SOGGA gives an Y₄RuNi₃(110) slab (P4/mmm) (thickness t = 4.7 Å) (remark: doubtful: it includes the strain energy of another functional's geometry) a surface energy of 1.3 J/m2.
PET-OMAD-S (machine-learned potential) predicts that a MgCd₂Se₃(101̄0) slab (P3̄m1) (thickness t = 3.4 Å) has a surface energy of 0.5 J/m2.
HISS predicts that a Ca₂Cu₂Sn(010) slab (C2/c) (thickness t = 8.4 Å) (remark: doubtful: it includes the strain energy of another functional's geometry) has a surface energy of 0.8 J/m2.
LDA predicts that the (11-20) surface of 4H-Ag (P63/mmc) (7.2 Å film) (remark: doubtful: it includes the strain energy of another functional's geometry) has a surface energy of 1.3 J/m2. In the lab, Ag (Fm-3m) shows a mean surface energy of 1.14 J/m² (crystal-vapor).
GGA-PBEsol predicts that the (110) surface of Ti3MoN2 (C2/m) (11.3 Å film) has a surface energy of 2.8 J/m2.
revTPSS predicts that a CaMg₂S₃(101̄0) slab (P3̄m1) (thickness t = 9.8 Å) (remark: doubtful: it includes the strain energy of another functional's geometry) has a surface energy of 1.4 J/m2.
LDA gives a nickel selenide(0001) slab (P6₃/m) (thickness t = 3.7 Å) (remark: doubtful: it includes the strain energy of another functional's geometry) a surface energy of 0.6 J/m2.
LDA predicts that the (001) surface of YIr4Ga6 (I-42m) (13.8 Å film) (remark: doubtful: it includes the strain energy of another functional's geometry) has a surface energy of 2.0 J/m2.
HISS+SOC predicts that the (100) surface of AgAlO2 (Pna21) (5.3 Å film) (remark: doubtful: it includes the strain energy of another functional's geometry) has a surface energy of 0.7 J/m2.
PET-OMat-S (machine-learned potential) gives the (10-10) surface of TlCoCl3 (P63/mmc) (11.7 Å film) a surface energy of 0.0 J/m2.
HSE predicts that a Bi₃SbTe₆(010) slab (P2₁/m) (thickness t = 6.5 Å) (remark: doubtful: it includes the strain energy of another functional's geometry) has a surface energy of 0.3 J/m2.
SevenNet-l3i5 (machine-learned potential) gives a FeGa₂Al₆(101̄0) slab (P6̄2m) (thickness t = 12.1 Å) a surface energy of 0.6 J/m2.
AM05 gives the (001) surface of Ag4Cu (P4/nmm) (19.1 Å film) (remark: doubtful: it includes the strain energy of another functional's geometry) a surface energy of 1.1 J/m2.
PET-OMat-S (machine-learned potential) predicts that a Pt₃Sn₄(001) slab (C2/m) (thickness t = 16.2 Å) has a surface energy of 0.7 J/m2.
PET-OMat-S (machine-learned potential) predicts that a Sc₇Co₂S₂(010) slab (Imm2) (thickness t = 6.8 Å) has a surface energy of 1.7 J/m2.
r²SCAN gives a PtAu₃(110) slab (Pmmm) (thickness t = 11.6 Å) a surface energy of 1.1 J/m2.
GGA-PBEsol predicts that the (10-11) surface of Ni2Se3 (R-3c) (7.5 Å film) has a surface energy of 0.7 J/m2.
GGA-PBEsol gives a MgPt₅Al₂(100) slab (I4/mmm) (thickness t = 10.0 Å) a surface energy of 1.9 J/m2.
GGA-PBEsol predicts that an AgBi₂S₃F(010) slab (P2₁/m) (thickness t = 9.8 Å) has a surface energy of 0.4 J/m2.
HSE predicts that an ordered Ga₀.₄Al₀.₆P(112̄0) slab (R3m) (thickness t = 7.7 Å) has a surface energy of 0.9 J/m2.
r²SCAN gives a K₂SCl₆(001) slab (C2/m) (thickness t = 11.1 Å) a surface energy of 0.1 J/m2.
vdW-DF3-opt1 gives the (110) surface of CoNiAs (F-43m) (5.7 Å film) (remark: doubtful: it includes the strain energy of another functional's geometry) a surface energy of 1.6 J/m2.
HSE gives a RbCa₂Cl₅(100) slab (Immm) (thickness t = 8.4 Å) a surface energy of 0.2 J/m2.
BEEF-vdW gives the (100) surface of TaMoO4 (Cmmm) (6.9 Å film) (remark: doubtful: it includes the strain energy of another functional's geometry) a surface energy of 1.0 J/m2.
HSE predicts that the (100) surface of Ba2SrAg (Pnma) (8.5 Å film) (remark: doubtful: it includes the strain energy of another functional's geometry) has a surface energy of 0.4 J/m2.
GGA-PBEsol gives a Ba₅Sr₄Mg(110) slab (P4/mmm) (thickness t = 12.3 Å) a surface energy of 0.4 J/m2.
SevenNet-0 (machine-learned potential) gives an ordered In₁.₅Al₀.₅O₃(112̄0) slab (P6̄m2) (thickness t = 3.4 Å) a surface energy of 0.7 J/m2.
r²SCAN predicts that a TiMnIrSn(110) slab (F4̄3m) (thickness t = 6.5 Å) (remark: doubtful) has a surface energy of 1.0 J/m2.
HSE gives a La₆In₂Sb(101̄0) slab (P6̄2m) (thickness t = 22.6 Å) (remark: doubtful: it includes the strain energy of another functional's geometry) a surface energy of 0.9 J/m2.
GGA-PBEsol predicts that a CrAsSe(001) slab (P2₁3) (thickness t = 9.0 Å) has a surface energy of 0.9 J/m2.
mBEEF predicts that a BaHfAs₂(112̄0) slab (R3̄m) (thickness t = 6.0 Å) (remark: doubtful: it includes the strain energy of another functional's geometry) has a surface energy of 0.8 J/m2.
HSE gives a HfMnIr₂(110) slab (Fm3̄m) (thickness t = 6.7 Å) (remark: doubtful: it includes the strain energy of another functional's geometry) a surface energy of 2.3 J/m2.